Calculated properties

SnInAg [P63mc] | PBEsol | volume: 23.7 Å³ per atom
BiAuO2 [P21/m] | OFR2 | theoretical band gap: 0.97 eV